Calculated properties

Calculations on LaYMo2N6 (Amm2) (biaxial ε_∥ = -0.75%, (010) plane) with HSE06 yield a computed E_g of 1.59 eV.